First-principles data

compound, space group, case, method, remark, result
GaN (gallium nitride), -, "chlorine interstitial defect, charge +1, no free-carrier scattering, averaged over directions", r²SCAN + T-matrix and Boltzmann transport, this method missed its lab check on dopants that give free carriers; the defect's scattering is probably a little low, defect concentration for a 10% reduction in lattice thermal conductivity at 300 K 1.8e+18 cm⁻³; defect concentration for a 50% reduction in lattice thermal conductivity at 300 K 3.1e+19 cm⁻³
β-Ga2O3, C2/m, "nickel interstitial defect, charge +2, 2 unpaired electrons, no free-carrier scattering, averaged over directions", r²SCAN + T-matrix and Boltzmann transport, this method missed its lab check on dopants that give free carriers; the defect's scattering is probably a little low; leaves out scattering by the defect's spin or reorientation, defect concentration for a 10% reduction in lattice thermal conductivity at 300 K 2.8e+19 cm⁻³; defect concentration for a 50% reduction in lattice thermal conductivity at 300 K 5e+20 cm⁻³
4H-SiC, -, "gold interstitial defect, 4H polytype, charge +1, no free-carrier scattering, averaged over directions", r²SCAN + T-matrix and Boltzmann transport, "this method missed its lab check on dopants that give free carriers; the defect's scattering is probably a little low; rough, as a distortion around the defect is nearly unstable; its structure depends on the supercell's size", defect concentration for a 10% reduction in lattice thermal conductivity at 300 K 1.3e+18 cm⁻³; defect concentration for a 50% reduction in lattice thermal conductivity at 300 K 2.2e+19 cm⁻³
InAs (indium arsenide), -, "tin-for-arsenic substitution, charge +1, 2 unpaired electrons, no free-carrier scattering", PBEsol (partly with r²SCAN force constants) + T-matrix and Boltzmann transport, "the same calculation in r2SCAN missed its lab check on dopants that give free carriers; the defect's scattering is probably a little low; leaves out scattering by the defect's spin or reorientation; rough, as its electronic state depends on the k-points; the host's gap nearly or wholly closes in this functional", defect concentration for a 10% reduction in lattice thermal conductivity at 300 K 6.2e+18 cm⁻³; defect concentration for a 50% reduction in lattice thermal conductivity at 300 K 1.3e+20 cm⁻³
zinc-blende GaAs, F-43m, "interstitial Pt, neutral", HSE06 (partly with r²SCAN force constants) + T-matrix and Boltzmann transport, "the same calculation in r2SCAN missed its lab check; rough, as an atom is too loosely held to be harmonic", defect concentration for a 10% reduction in lattice thermal conductivity at 300 K 3.1e+18 cm⁻³; defect concentration for a 50% reduction in lattice thermal conductivity at 300 K 5.5e+19 cm⁻³
zinc-blende BP, F-43m, "titanium interstitial defect, charge +1, 3 unpaired electrons, no free-carrier scattering", PBEsol (partly with r²SCAN force constants) + T-matrix and Boltzmann transport, the same calculation in r2SCAN missed its lab check on dopants that give free carriers; leaves out scattering by the defect's spin or reorientation, defect concentration for a 10% reduction in lattice thermal conductivity at 300 K 3.9e+18 cm⁻³; defect concentration for a 50% reduction in lattice thermal conductivity at 300 K 5.2e+19 cm⁻³
ZnInGaO4 (zinc indium gallium oxide), R3m, "phosphorus-for-oxygen substitution, ordered model, (3 Ga + 1 Zn)-coordinated O site, charge +1, P relaxed off the site, no free-carrier scattering, averaged over directions", r²SCAN + T-matrix and Boltzmann transport, "this method missed its lab check on dopants that give free carriers; the defect's scattering is probably a little low; the real, disordered material conducts heat much less well", defect concentration for a 50% reduction in lattice thermal conductivity at 300 K 5e+20 cm⁻³
AlSb (aluminum antimonide), -, "chlorine-for-antimony substitution, neutral, Cl relaxed off the site, like an interstitial beside a vacancy", PBEsol (partly with r²SCAN force constants) + T-matrix and Boltzmann transport, "the same calculation in r2SCAN missed its lab check; rough, as a distortion around the defect is nearly unstable", defect concentration for a 10% reduction in lattice thermal conductivity at 300 K 2.5e+18 cm⁻³; defect concentration for a 50% reduction in lattice thermal conductivity at 300 K 3.5e+19 cm⁻³
rutile SnO2, -, "lanthanum-for-tin substitution, charge -1, no free-carrier scattering, averaged over directions", PBEsol (partly with r²SCAN force constants) + T-matrix and Boltzmann transport, the same calculation in r2SCAN missed its lab check on dopants that give free carriers; the defect's scattering is probably a little low, defect concentration for a 10% reduction in lattice thermal conductivity at 300 K 1.8e+19 cm⁻³; defect concentration for a 50% reduction in lattice thermal conductivity at 300 K 2.4e+20 cm⁻³
alpha-Al2O3, -, "sulfur-for-oxygen substitution, charge +4, S relaxed off the site, like an interstitial beside a vacancy, no free-carrier scattering, averaged over directions", PBEsol (partly with r²SCAN force constants) + T-matrix and Boltzmann transport, the same calculation in r2SCAN missed its lab check on dopants that give free carriers; the defect's scattering is probably a little low, defect concentration for a 10% reduction in lattice thermal conductivity at 300 K 1.4e+19 cm⁻³; defect concentration for a 50% reduction in lattice thermal conductivity at 300 K 1.9e+20 cm⁻³